DFT results

HSE06 predicts that a four-coordinate vacancy with one Mg neighbor in the polar phase of HfO2 at a relative chemical potential Δμ(O) of −3 eV (remark: Fermi level 2 eV below the conduction edge) has a formation energy of 2.57 eV.